compound  space group  theory  ΔE_f [eV atom⁻¹]
Cr2InC  R3m  DFT (PBEsol)  0.0
Al4Cu3Pt  Im-3m, #229  r2SCAN meta-GGA  -0.4
PtCo4Ru2GeSi4  I4mm, #107  DFT (PBEsol)  -0.4
CdCu2SiSe2Te2  Fmm2, #42  DFT (PBEsol)  -0.2